Simulation summary

crystal & theory & nearest-neighbor Rh distance at the saddle point of the minimum-barrier hop [angstrom] & transition-state height above the clean surface's topmost atom, for the lowest-barrier hop [angstrom] & q$_{Bader}$(TS), lowest-barrier hop [e] & magnitude of the adatom's Hirshfeld magnetic moment (spin only) at the easiest hop's transition state [Bohr magnetons] \\
\hline
a single C adatom on Rh(110) & GGA-PBEsol & 1.92 & 0.57 & -0.49 & 0.00 \\